DFT results

[r2SCAN+U] Cr2P3O11 (C2/c): average net Bader charge per Cr atom = 2.09 e, average net Bader charge per P atom = 3.90 e, average net Bader charge per O atom = -1.44 e
[DFT (r2SCAN)] SnRhNiLaAs (P4/nmm): ⟨ε_2^inter⟩ (800–2500 nm) = 22